First-principles data

CuScTe2 in R-3m by GGA-PBEsol => volume per atom 23 Å³/atom
ferric niobate in Cmcm by MACE-MPA-0 (machine-learned potential) => G_VRH 40.28 GPa, Young's modulus (Voigt–Reuss–Hill average) 102.4 GPa